{"formula": "clean ruthenium (0001) versus OH-terminated amorphous SiO2 (4.1 OH/nm²)", "case": "initial uptake of (2,4-dimethylpentadienyl)(ethylcyclopentadienyl)ruthenium after the inhibitor trimethoxy(propyl)silane (100 Pa; a layer with a one-molecule gap in each cell wherever it stays), precursor at 10 Pa", "xc": "transition-state theory on r2SCAN+rVV10 (no better than guessing on published processes)", "remark": "this method missed its lab check on sticking probabilities; first steps on ideal surfaces, not a film's selectivity; one patch of a glass that a learned potential made; the slab has a lower form; this approach missed its lab check on selectivity; uptake on SiO2 is rough", "log10 of the uptake rate on Ru(0001) over that on SiO2 (250 °C)": 7.1, "log10 of the uptake rate on Ru(0001) over that on SiO2 (350 °C)": 5.8}